First-principles data

r²SCAN ΔSCF on r²SCAN+rVV10 geometries run on amorphous SiO₂ surface at a coverage of 4.1 Si-CH₃ groups per nm², C atom (in a molecule with no bond to the surface; bonded to O and Co; one of 6 alike) of intact adsorbed dicobalt hexacarbonyl tert-butylacetylene, surface coverage 0.69 nm⁻² (remark: its lab check passed, but had no case like this; one small patch, and a learned potential made the glass; less sure, as electrons probably drifted into a level that the hole pulls down) finished: C 1s BE (vs. E_vac of the adsorbate-free surface, one-point calibration to experiment) = 292.31 eV
HSE06 ΔSCF on r²SCAN+rVV10 geometries run on clean monoclinic HfO₂(-111) surface, C atom (bonded to 3 H and C; one of 4 alike) of intact adsorbed Hf(NEtMe)4, surface coverage 0.76 nm⁻² (remark: its lab check passed, but had no case like this) finished: C 1s BE (vs. E_vac of the adsorbate-free surface, one-point calibration to experiment) = 289.89 eV
PBEsol ΔSCF on r²SCAN+rVV10 geometries run on Ru(0001), with a quarter layer of O in hcp hollows (2×2), C atom (in C9H15Pt; bonded to 3 C and Pt, and to Ru of the surface) of the adsorbed product of the step Pt(MeCp)Me3 → C9H15Pt* + H* (Pt(MeCp)Me3 dissociates at a C-H bond of the ring's methyl), coverage 0.99 per nm² (remark: its lab check passed, but had no case like this; the product may have lower forms) finished: C 1s core-level binding energy relative to E_F (calibrated against one experimental peak) = 284.92 eV
HSE06 ΔSCF on r²SCAN+rVV10 geometries run on silicon (100) surface in the 2×1 reconstruction with one fluorine atom bonded to each dimer atom, C atom (in C5H13AlO; bonded to 3 H and Al; one of 2 alike) of reacted AlMe2(OiPr) (turned into C5H13AlFO (with F from the slab, on Si)), surface coverage 0.85 nm⁻² (remark: its lab check passed, but had no case like this; other products may be lower) finished: C 1s BE (vs. E_vac of the adsorbate-free surface, one-point calibration to experiment) = 288.92 eV